Simulation summary

At the r²SCAN level, diffusion of the Si_Zn-V_Zn complex in zinc-blende ZnS (path: the lowest for long-range travel, charge 0) (remark: not checked against measurements) shows an activation energy for migration of 2.25 eV, a migration volume (positive if pressure raises the barrier) of -7.2 Å³, a dE_m/dε for in-plane biaxial strain, (001) plane (ε > 0 in tension, min. over orientations) of -54 meV/%, a rate of change of the diffusion barrier with equibiaxial tensile strain in the (001) plane, highest value over orientations of 145 meV/%, a lowest (signed) strain coefficient of the migration energy among orientations, under uniaxial tension along [110] of -32 meV/% and a highest change in migration barrier per unit tensile strain over all orientations, uniaxial stress along [110] of 78 meV/%.

According to optB86b-vdW on r²SCAN geometries, Au migration by the vacancy mechanism in Ni2Al3 [P-3m1] (on Al's site, paired with a vacancy of Al) (remark: not checked against measurements; activation energies built on it missed their lab check) has a migration energy in the (001) plane of 1.07 eV, an upper-bound activation energy for migration in three dimensions of 1.73 eV and an E_saddle,max (solute hops) − E_min (solute–vacancy pair) of 1.07 eV.

According to GGA-PBEsol, boundary diffusion of interstitial H along the [1-10]-axis Σ3 (112) symmetric tilt grain boundary in CsCl-type RuAl (remark: not checked against measurements) has a migration energy along [1-10] of 0.53 eV, a migration energy along [11-1] of 0.58 eV, a lowest-direction migration energy relative to bulk of 0.34 eV and a migration barrier in the easiest direction minus the bulk's, plus the segregation energy of -0.01 eV.

According to GGA-PBEsol, diffusion of the interstitial N along the coincidence interface of C54 TiSi2(001) with N-terminated wurtzite AlN(000-1) (4:9 commensurate surface cells, twist angle 0.1°, in-plane strains of 2.5% and 1.9% in AlN, axes chosen so that a < b < c) (remark: the same calculation in r2SCAN missed its lab check; an idealized interface) has a migration energy along [110] of 1.73 eV, an Ea for in-plane migration perpendicular to [110] of 1.73 eV, a lowest-direction migration energy relative to bulk of 0.92 eV and a migration barrier in the easiest direction minus the bulk's, plus the segregation energy of -1.21 eV.

According to optB86b-vdW on r²SCAN geometries, Cr migration by the interstitial mechanism in Ni3Si [Pm-3m] (remark: not checked against measurements) has a migration energy in the (001) plane of 0.60 eV, a barrier to long-range 3D migration of 1.34 eV, a formation energy of the highest transition state for Cr migration, referenced to bulk Cr of 4.71 eV, an E_int − E_min, with E_int for the true interstitial and E_min for the lowest-energy form, on a host site of 0.49 eV and an activation energy for migration as a true interstitial, with no stop on a host atom's site of 0.75 eV.

At the r²SCAN level, diffusion of interstitial Nb in HfC [Fm-3m] (remark: not checked against measurements) shows a barrier to long-range 3D migration of 1.54 eV and a formation energy of the highest transition state for Nb migration, referenced to bulk Nb of 11.20 eV.

According to PBEsol on r²SCAN geometries, diffusion of interstitial Ge in V2AlC [P6_3/mmc] (remark: not checked against measurements) has a migration energy in the (001) plane of 0.20 eV, an upper-bound activation energy for migration in three dimensions of 5.66 eV and a formation energy of the highest transition state for Ge migration, referenced to bulk Ge of 3.56 eV.

According to optB86b-vdW on r²SCAN geometries, diffusion of interstitial Rh in TiSi2 [Cmcm] (axes a < c < b) (remark: not checked against measurements) has a migration energy in the (010) plane of 3.02 eV, an upper-bound activation energy for migration in three dimensions of 4.27 eV and a formation energy of the highest transition state for Rh migration, referenced to bulk Rh of 3.52 eV.

At the r²SCAN level, Cd diffusing by the vacancy mechanism in Pd2Si [P-62m] (Pd-site substitutional–vacancy pair, vacancy also on the Pd site) (remark: not checked against measurements; activation energies built on it missed their lab check) shows a migration energy in the (001) plane of 1.19 eV, an upper-bound activation energy for migration in three dimensions of 1.41 eV and an E_saddle,max (solute hops) − E_min (solute–vacancy pair) of 0.11 eV.

At the RPBE on r²SCAN geometries level, Sb diffusing by the vacancy mechanism in Ti5Si3 [P6_3/mcm] (starting from an Sb_Ti–V_Ti pair, whose minimum-energy arrangement puts Sb on the Si sublattice) (remark: not checked against measurements; an upper bound; activation energies built on it missed their lab check) shows a migration energy along [001] of 2.16 eV, an upper-bound activation energy for migration in three dimensions of 2.95 eV and an E_saddle,max (solute hops) − E_min (solute–vacancy pair) of 0.56 eV.

At the r²SCAN level, diffusion of the pair of substitutional Cl and a vacancy on Ni sites along the coincidence interface of NiAl(110) with Si-terminated 3C-SiC(111) (matched at 10:14 surface cells, rotated by 10.9°, SiC strained by 1.4% and -0.6%) (remark: this method missed its lab check; an idealized interface; a path might leave an antisite behind) shows a migration energy along [001] of 3.60 eV, a migration energy along [1-10] of 3.34 eV, a lowest-direction migration energy relative to bulk of 0.31 eV and a migration barrier in the easiest direction minus the bulk's, plus the segregation energy of -2.47 eV.

According to r²SCAN, Au diffusing by the vacancy mechanism in TiTaN2 [I4_1/amd] (ordered-alloy cell, substitutional defect at N as a complex with a N monovacancy) (remark: not checked against measurements; activation energies built on it missed their lab check) has a migration energy along [010] of 2.84 eV, an upper-bound activation energy for migration in three dimensions of 2.89 eV and an E_saddle,max (solute hops) − E_min (solute–vacancy pair) of 2.16 eV.